At the r2SCAN meta-GGA level, Nb2TiHf3N6 (space group P-3m1, No. 164) shows a DOS near EF (about ±0.4 eV) of 0.353 states/eV per atom.

According to LAK, CrNbP (space group Pnma, No. 62) has a DOS near EF (about ±0.4 eV) of 0.410 states/eV per atom, a spin polarization near the Fermi level of 0.33 % and a maximum local spin moment of 2.182 μB.